{"compound": "Ag2SeS3", "space_group": "Cc", "method": "GGA-PBEsol", "volume [Å³ per atom]": 21}
{"compound": "Ta3ZrMg5", "space_group": "Imm2", "method": "PET-OMAD-S (machine-learned potential)", "volume [Å³ per atom]": 20}
{"compound": "zirconium(IV) telluride (ZrTe2)", "space_group": "C2/m", "method": "r²SCAN", "volume [Å³ per atom]": 27}
{"compound": "Cu2Y2O2SeS", "space_group": "Imma", "method": "MACE-MPA-0+D3(BJ) (machine-learned potential)", "volume [Å³ per atom]": 15}
{"compound": "Mg4Ba4AsP3O2", "space_group": "Amm2", "method": "HSE", "volume [Å³ per atom]": 23}
{"compound": "NiPt3Co2", "space_group": "P-3m1", "method": "r²SCAN", "volume [Å³ per atom]": 13}
{"compound": "CdZn3S3Te", "space_group": "Cm", "method": "Stillinger-Weber (force field)", "volume [Å³ per atom]": 23}
{"compound": "Sn2CdTe3", "space_group": "Fmmm", "method": "DFT-LDA", "volume [Å³ per atom]": 29}
{"compound": "WInO4", "space_group": "Cmmm", "method": "r2SCAN+rVV10", "volume [Å³ per atom]": 12}
{"compound": "TiVInC", "space_group": "P63mc", "method": "GGA-PBEsol", "volume [Å³ per atom]": 14}
{"compound": "LaPdSi", "space_group": "I41md", "method": "r²SCAN", "volume [Å³ per atom]": 22}
{"compound": "Ag3Au2Pd2", "space_group": "C2/m", "method": "GGA-PBEsol", "volume [Å³ per atom]": 16}
{"compound": "HgTl2Br4", "space_group": "C2/m", "method": "PET-MAD-S 1.6 (machine-learned potential)", "volume [Å³ per atom]": 35}
{"compound": "CaZnO2", "space_group": "Pnma", "method": "DFT-LDA", "volume [Å³ per atom]": 11}
{"compound": "AlWTa2", "space_group": "P4/mmm", "method": "r²SCAN", "volume [Å³ per atom]": 17}
{"compound": "Al2NiLu", "space_group": "Cmcm", "method": "r2SCAN+rVV10", "volume [Å³ per atom]": 17}
{"compound": "Al3Ga3Zn2", "space_group": "Immm", "method": "SevenNet-0 (machine-learned potential)", "volume [Å³ per atom]": 17}
{"compound": "Pb2CN2Br2", "space_group": "C2/m", "method": "PET-OMAD-S (machine-learned potential)", "volume [Å³ per atom]": 23}
{"compound": "Bi3Sr3BaLiO12", "space_group": "R-3m", "method": "HSE", "volume [Å³ per atom]": 15}
{"compound": "InGa3AsBi3", "space_group": "Pmm2", "method": "r²SCAN", "volume [Å³ per atom]": 31}
{"compound": "RuCo2Ni2Al5", "space_group": "P4mm", "method": "MACE-MPA-0 (machine-learned potential)", "volume [Å³ per atom]": 12}
{"compound": "La5SiTe4", "space_group": "I4/m", "method": "MACE-MPA-0 (machine-learned potential)", "volume [Å³ per atom]": 33}
{"compound": "CuHf3", "space_group": "P4/mmm", "method": "r²SCAN", "volume [Å³ per atom]": 19}
{"compound": "BaLaVO4", "space_group": "Cmcm", "method": "r²SCAN", "volume [Å³ per atom]": 14}